r2SCAN gives CrB4 (Im-3m) a shear modulus of 143 GPa and a Young's modulus of 350 GPa.
r2SCAN+rVV10 predicts that Ca2P2S6 (P21/c) has a shear modulus of 22 GPa and a Young's modulus of 56 GPa.
r2SCAN+rVV10 gives rhombohedral calcium nitride chloride (R3̄m) a volume of 18.7 Å³ per atom.
r2SCAN gives Nb2SnC MAX phase (P63/mmc) a density of 8.26 g/cm³, an energy above competing phases of -32 meV/atom, a cohesive energy of 6.42 eV/atom and a states at Fermi level of 0.41 per eV per atom. In the lab, it shows a density of 8.4 g/cm³.
LDA predicts that rhombohedral Na₆Ag₇ (R3̄m) (compare: mixture) has a volume in LDA of 20.13 Å³ per atom and a formation energy in LDA of -0.044 eV per atom.
AFQMC on cohesion (against r2SCAN) gives CsVN2 (Fd-3m) a correction by AFQMC to the cohesive energy of -0.04 eV per atom.
optB86b-vdW predicts that monoclinic HfSe₂S (P2₁/m) has an exfoliation energy of 24.4 meV/Å², a depth of a free layer's highest filled level below the vacuum's of 5.62 eV, a net moment of a free layer of 0 μB per nm², a computed excess of a free layer's least direct gap over its band gap of 0.24 eV and a computed excess of a free layer's band gap over the crystal's of 0.109 eV.
r2SCAN predicts that cubic Sr₃Ni₄In₄ (I4̄3m) has a formation energy of -0.33 eV per atom.
r2SCAN+rVV10 predicts that cubic La₃PI₃ (I4₁32) has a net magnetic moment of 0.00 μB per atom.
r2SCAN+U gives trigonal NaMnIO₆ (P312) a shear modulus of 39 GPa and a Young's modulus of 98 GPa.
r2SCAN gives Mn3Fe3Ga2 (P-4m2) a net magnetic moment of 0.92 μB per atom.
r2SCAN predicts that the hexagonal La₂Mn₃Cu₉Sb₇ (213̄1) surface (P6̄) has a surface energy of 0.72 J/m².
diffusion Monte Carlo on cohesion (with LDA's fixed nodes) predicts that orthorhombic Ca₃MgO₄ (Cmmm) has a cohesive energy by diffusion Monte Carlo of 5.318 eV per atom.
r2SCAN gives CaNi4P3 (Pnma) a volume of 14.0 Å³ per atom.
r2SCAN gives C15 LaRu2 (Fd-3m) (no spin) a formation energy of -0.10 eV per atom.
r2SCAN+rVV10 gives monoclinic CrV₂Te₄ (Cm) a volume of 24.3 Å³ per atom.